Calculated properties

According to GGA-PBEsol, a single Mo adatom on bare TiC(100) (unreacted with the surface) (remark: the same calculation in r2SCAN+rVV10 missed its lab check) has an adatom adsorption energy vs. free atom, sign chosen so that positive means bound of 4.44 eV.
According to r2SCAN+rVV10//rev-vdW-DF2, the step in which adsorbed CH3N(CH2)CH2O and adsorbed O react to give adsorbed CH3N(CH2)CHO and adsorbed OH on Cu(111) (remark: not checked against measurements) has a reaction energy relative to isolated adsorbed species, without coadsorbate interactions of -0.70 eV.
According to RPBE//r2SCAN+rVV10, the etch step (*O)2SiF2 + HCl(g) → (*O)SiClF2 + *OH (HCl breaking the Si-O back bond) on hydroxylated low-quartz SiO2(0001) with 9.7 geminal Si-OH per nm² (1.44 nm^2 surface supercell) (remark: not checked against measurements) has an adsorption energy before reaction (negative if bound) of -0.17 eV, an energy change from the separated reactants to the product of 1.14 eV and a ΔE (separated reactants → product, best site) of 0.70 eV.
According to r²SCAN, Hf_Ir at the ISF on the (111) plane in Ir (space group Fm-3m) has a Bader charge of Hf at the site nearest the fault plane of 1.84 e, a nearest-neighbour distance of Hf at the site closest to the fault plane of 2.734 angstrom, a Q_Bader(Hf), far from the fault of 1.84 e, a d_NN(Hf) far from the fault of 2.733 angstrom and a relaxation volume at a bulk-like site far from the fault plane of 4.6 Å3.
At the PBEsol on rescaled r2SCAN geometries level, the interstitial N-N pair in Al (space group Fm-3m) (supercell with 108 lattice sites) (remark: not checked against measurements; takes r2SCAN's k-mesh correction, which is too large for this functional; the interaction reaches far, so further shells and periodic images may matter) shows an E_bind for the most energetically favourable geometry found (positive if bound) of 0.316 eV.
At the a collision-limit estimate on ωB97M-V//PBE0-D3(BJ) level, the gas-phase reaction MoCl(NH2)4 → Mo(NH2)4 + Cl (remark: not checked against measurements) shows a log10(k∞,max/s⁻¹) at 200 °C of -19.5, a log10(k∞,max/s⁻¹) at 300 °C of -13.4 and a log10(k∞,max/s⁻¹) at 400 °C of -9.1.
According to RPBE + defect scattering theory, Zn on Al's site in Al3Sc (space group Pm-3m) (remark: not checked against measurements) has a residual resistivity per atomic percent in the dilute limit of 1.15 μΩ cm per at.%.
According to PBE0-D3(BJ), the gas-phase reaction Pt(acac)2 → Pt(acac) + acac (acac: acetylacetonato) (remark: not checked against measurements) has a ΔH_diss(298 K) of the bond of 459.7 kJ/mol and a reaction entropy change at 298 K, 1 bar of 243 J/(mol K).
At the r2SCAN on HSE06 geometries level, interstitial Fe next to interstitial H in diamond cubic Si (space group Fd-3m) (charge 0, spin 3/2, about Cs symmetry, nucleus: Si with 3 Si at 2.36 to 2.42 Å and 1 Fe at 2.44 Å, 2.44 Å from the atom with the most spin) (remark: the isotropic part lacks core polarization) shows an isotropic HFCC of ²⁹Si of -31.8 MHz and an anisotropic HF interaction constant b for ²⁹Si (defined by A∥ = a + 2b) of -6.61 MHz.
At the harmonic transition-state theory on r2SCAN+rVV10//rev-vdW-DF2 level, c-[C(CH2)CCCCHCH]* + O* → c-[C(CH)CCCCHCH]* + OH* on Ru(10-15) (remark: the same calculation in rev-vdW-DF2 missed its lab check on barriers) shows a log10 k_fwd (s⁻¹ per site, unit coverages) at 200 °C of -2.7, a log10 k_fwd (s⁻¹ per site, unit coverages) at 300 °C of 0.1, a log10 k_fwd (s⁻¹ per site, unit coverages) at 400 °C of 2.0 and a log10(k_rev/s⁻¹) at 300 °C, per site at unit coverages of 3.6.
According to PBEsol ΔSCF on r2SCAN geometries, an oxygen monovacancy in alpha-SnO (space group P4/nmm) (charge +2, atom: O with 4 Sn at 2.16 to 2.42 Å, 2.5 Å from the defect) (remark: such values missed their lab check) has a ΔE_B(O 1s) relative to the perfect crystal of 0.37 eV.
According to r2SCAN with half a core hole, an O atom (neighbours Ga at 1.81 Å (which has 4 O), Ga at 1.86 Å (4 O), In at 2.08 Å (5 O)) in amorphous InGaZnO4 of low density (4.75 g/cm³) (defect-free, quenched sample 4, 1 eV broadening, energy scale calibrated to ZnO's measured peak) (remark: such values missed their lab check; a learned potential made the glass) has a rising-edge energy at 0.25 Mb in the O K-edge absorption spectrum of 532.65 eV, a normalized first moment of the O K-edge XAS spectrum over 528–548 eV of 539.13 eV, an O K-edge XAS peak position (1st of 3 peaks) of 536.2 eV, a photon energy of O K-edge absorption peak 2 of 3 of 539.3 eV and a position of the 3rd of 3 oxygen K-edge X-ray absorption peaks of 544.4 eV.
At the RPBE on r2SCAN+rVV10 geometries level, a shorted capacitor of polar (Pca21) Hf0.5Zr0.5O2 (001) between Mo(110) electrodes (8 cation planes thick, ordered alloy, bcc Mo strained to fit the film, abrupt single-domain model, polarization counted from cubic fluorite, with 1/2 O added for each outermost cation at its top interface, at the top electrode) (remark: the same calculation in r2SCAN+rVV10 missed its lab check; includes any change in the interface's bonding) shows a change in electron Schottky barrier height on polarization reversal (P away from minus toward the electrode) of -0.09 eV.
At the transition-state theory on HSE06-D3(BJ)//r2SCAN+rVV10 level, the reaction SiHCl3(g) → SiHCl2* + Cl* (dissociative adsorption) at the two atoms of one dimer (bare Ge and bare Ge) on H-passivated Si0.5Ge0.5(001)-2×1, except at the reaction site, pseudomorphic to Si with −2.0% in-plane strain (periodic surface cell, 2.36 nm²) (remark: r2SCAN+rVV10 missed its lab check on barriers; one random arrangement of the alloy) shows a log10(rate/s⁻¹) per free site from the gas at 1 Torr, 400 °C of 1.3, a log10(rate/s⁻¹) per free site from the gas at 1 Torr, 600 °C of 1.3, a log10(rate/s⁻¹) per free site from the gas at 1 Torr, 800 °C of 1.3, a log10(rate/s⁻¹) per free site from the gas at 1 Torr, 1000 °C of 1.4, a log10 k (s⁻¹) for barrier crossing from the adsorbed state, 400 °C of 8.0 and a log10 k (s⁻¹) for barrier crossing from the adsorbed state, 600 °C of 8.8.
According to r2SCAN (VASP), As_Ga at the (110) APB in GaP (space group F-43m) (after in-plane rigid-body translation from the ideal configuration, in the 0 charge state) (remark: not checked against measurements; the reference site may not be converged) has an E_seg at the site nearest the fault plane, negative for binding of -0.568 eV.
According to GGA-PBEsol, ordered In-for-Ga substitution (1 per 2 Ga sites) in GaN (space group P6_3mc) (wurtzite phase, neutral P3m1 GaInN2 cell with complete (0001) layers of In, sheared on the (10-10) plane in the [-12-10] direction, remaining stresses relaxed to zero) has a shear stress based on instantaneous area at a shear strain γ of 21% of 11.3 GPa, a shear stress based on instantaneous area at a shear strain γ of 24.5% of 11.8 GPa, a shear stress based on instantaneous area at a shear strain γ of 28% of 11.6 GPa and a shear stress based on instantaneous area at a shear strain γ of 31.5% of 10.5 GPa.